| formula | case | method | εzz (z normal to the (001) plane) [%] |
|---|---|---|---|
| defect chalcopyrite mercury thiogallate | +0.5% biaxial strain in the (001) plane | DFT-PBEsol | -0.568 |